Computed values

We ran HSE06 on SrAl2TeSe3 (space group Aem2, #39) (remark: doubtful: it includes the strain energy of another functional's geometry) and found that its excess enthalpy over a mechanical mixture of P4/nbm SrAl2Te4 and P4/nbm SrAl2Se4 is 15.60 meV per atom.